DFT results

Compound & Space group & Theory & Single-crystal elastic constant C33 [GPa] & Single-crystal elastic constant C44 [GPa] & Unscreened plasma energy averaged over polarisation directions [eV] & in-plane Drude plasma frequency [eV] & ω$_p$ ∥ c [eV] & Directionally averaged resistivity–mean free path product [10⁻¹⁶ Ω m²] \\
\hline
tetragonal GaZn$_2$AuLa & No. 107 & PBEsol & 118.5 & 40.22 & 5.057 & 5.089 & 4.994 & 12.54 \\